DFT results

[DFT-HSE06] Y2NiZn (#225): computed bandgap = 0.00 eV
[vdW-DF2] TiPd2 (I4/mmm), +3% uniaxial strain along [100]: lowest zone-center optical phonon frequency (negative if imaginary) = 110.8 cm-1
[PBEsol+DMFT] KVI3 (P63/mmc) (remark: not the ground state): long-time d-shell moment in the paramagnet (maximum over sites) = 3.002 μB, maximum instantaneous local moment of a d shell = 3.091 μB
[DD-r2SCANH] Mg4ZnO5 (#139): computed direct band gap = 7.048 eV
[MACE-MPA-0 (machine-learned potential)] LaScInN3 (P2/m): formation energy = -0.89 eV per atom
[DFT-r2SCAN] Ga4N3P (Cm): elastic Debye temperature θD = 550.0 K
[rMS-RPBEl] CsRbK2Zn2O4 (#38): ΔH_mix relative to RbKZnO2 (I4mm) and CsKZnO2 (I4mm) = 2.561 meV atom⁻¹
[rMS-RPBEl] CrNi5 (#216) (remark: not the ground state): formation energy = 0.18 eV per atom